At the r²SCAN level, orthorhombic NaAg3HfS4 (sodium silver hafnium sulfide) (Imm2, No. 44) (remark: doubtful) shows a harmonic mean of the directional hole effective masses of 0.850 m_e.
At the MACE-MPA-0 (machine-learned potential) level, rhombohedral Cs-Na-Tl-Bi compound CsNaTlBi (R3m, No. 160) (remark: without LO-TO splitting) shows a highest optical phonon frequency at Γ of 153 cm-1.
At the TM level, LaCoAlGa (Cmc21) (remark: doubtful: it includes the strain energy of another functional's geometry) shows an enthalpy of formation of -0.5 eV atom⁻¹.
At the PBE0@PBE level, rhombohedral Lu3AlO6 (lutetium aluminum oxide) (R3, No. 146) (P = 9 GPa) shows a theoretical energy band gap of 7.3 eV.